{"compound": "amorphous Ta2O5 with 4.7 OH groups per square nanometer", "system": "reaction O-Zr(NEtMe)3* + H2O → O-Zr(NEtMe)2(OH)* + HNEtMe (co-reactant's ligand exchange; following O-H* + Zr(NEtMe)4 → O-Zr(NEtMe)3* + HNEtMe; the grafted Zr is bonded to one O and one OH of the surface), cell cross-section 1.27 nm² parallel to the surface", "method": "r2SCAN+rVV10", "remark": "this method missed its lab check on barriers; a barrierless path may exist; a higher saddle may lie on the way; a lower path may exist; one patch of a glass that a learned potential made; other bonds change too; the saddle covers only a later part of the step", "barrier height with respect to the start of the path [eV]": 0.02, "transition-state energy relative to the separated reactants [eV]": -1.15}
{"compound": "CaF2(111) facet", "system": "ligand transfer F* + SiCl2(CH3)2 → Cl* + SiFCl(CH3)2, which hands Cl to a top Ca atom (originally bonded to 7 F), simulation cell with a 1.52 nm² cross-section parallel to the surface", "method": "ωB97M-V//r2SCAN+rVV10", "remark": "r2SCAN+rVV10 missed its lab check on barriers; a lower path may exist", "activation energy from the adsorbed state [eV]": 0.52, "transition-state energy relative to the separated reactants [eV]": 0.05, "energy barrier of the back reaction from the adsorbed products [eV]": 1.25, "overall barrier including desorption (largest rise from any state to a later one) [eV]": 0.54}
{"compound": "bare Ge(100), with buckled dimers (p(2×2))", "system": "reaction Zr(NMe2)4 → Zr(NMe2)3* + NMe2* (dissociative adsorption), 1.28 nm² cell", "method": "r2SCAN+rVV10", "remark": "this method missed its lab check on barriers; crowded by its periodic images; the saddle may be that of another motion", "activation energy from the adsorbed state [eV]": 0.41, "transition-state energy relative to the separated reactants [eV]": -2.71, "activation energy for the back reaction [eV]": 0.04}
{"compound": "amorphous TiO2", "system": "reaction Ti-O + CH3OH → Ti-OCH3 + H-O of one molecule with one Ti-O bond, at one 1.97 Å bond picked as typical, with the attacked Ti bonded to 6 O, and the leaving O to 3 Ti at angles of 102° and 145° to the bond", "method": "PBE0-D3(BJ) on r2SCAN+rVV10 geometries", "remark": "barely checked against measurements; a learned potential made the glass; other bonds change too; probably about 0.2 eV too low, to judge by coupled cluster on molecules; the search is unsure in glasses with a metal; includes the molecule's move from another atom, where it may react more easily; the attacked bond doesn't fully break", "barrier height from the molecule's lowest-energy configuration adjacent to the bond [eV]": 1.67}
{"compound": "otherwise H-covered 3C-SiC(001)-2×1", "system": "reaction SiCl2(g) + CH3* → CH2(SiHCl2)* (insertion in a surface bond) at a surface Si atom, next to an H-covered Si atom, in-plane cell area 1.52 nm²", "method": "RPBE//r2SCAN+rVV10", "remark": "not checked against measurements", "activation energy from the adsorbed state [eV]": 1.83, "transition-state energy relative to the separated reactants [eV]": 2.08, "activation energy for the back reaction [eV]": 3.06, "overall reaction barrier, maximum energy rise from any state to a subsequent state [eV]": 2.08}
{"compound": "a-InGaZnO4 slab with a surface OH concentration of 6.9 per nm²", "system": "reaction O-H* + Sn(iPr)(NMe2)3 → O-Sn(iPr)(NMe2)2* + HNMe2 (first ligand exchange), calculated in a cell of 1.16 square nanometers", "method": "RPBE//r2SCAN+rVV10", "remark": "r2SCAN+rVV10 missed its lab check on barriers; a barrierless path may exist; one patch of a glass that a learned potential made", "activation energy from the adsorbed state [eV]": 0.28, "transition-state energy relative to the separated reactants [eV]": 1.05, "back-reaction barrier from the surface-bound products [eV]": 0.67, "overall energy barrier including desorption (largest rise from any state to a subsequent one) [eV]": 1.05}
{"compound": "GaF3(01-12) at its fivefold site", "system": "ligand transfer F* + BCl3 → Cl* + BFCl2, which hands Cl to a top Ga atom (originally bonded to 5 F; already with 2 Cl in place of as many F), simulation cell with a 2.01 nm² cross-section parallel to the surface", "method": "HSE06-D3(BJ)//r2SCAN+rVV10", "remark": "r2SCAN+rVV10 missed its lab check on barriers; a higher saddle may lie on the way; other bonds change too", "activation energy from the adsorbed state [eV]": 1.85, "overall barrier including desorption (largest rise from any state to a later one) [eV]": 1.85}
{"compound": "surface-fluorinated α-Al2O3(0001), 15.3 F nm⁻²", "system": "ligand transfer F* + SiCl4 → Cl* + SiFCl3, which hands Cl to a top Al atom (originally bonded to 3 O and 3 F; already with 2 Cl in place of as many F), simulation cell with a 1.37 nm² cross-section parallel to the surface", "method": "HSE06-D3(BJ)//r2SCAN+rVV10", "remark": "r2SCAN+rVV10 missed its lab check on barriers; a higher saddle may lie on the way; a lower path may exist; a surface atom is also pulled from its site", "activation energy from the adsorbed state [eV]": 2.85, "transition-state energy relative to the separated reactants [eV]": 2.37, "energy barrier of the back reaction from the adsorbed products [eV]": 1.11, "overall barrier including desorption (largest rise from any state to a later one) [eV]": 2.85}